Calculated properties

- GeTe (space group Pnma): r2SCAN+rVV10 density 5.86 g/cm³, cohesive energy 3.29 eV/atom [experiment: GeTe (R3m): density 6.14 g/cm³, cohesive energy 589 kJ/mol (heats of formation)]
- WO₃ (space group R3c): hybrid DFT (HSE06) calculated band gap 3.53 eV [experiment: WO3 (phase not stated): band gap 2.6 eV (direct)]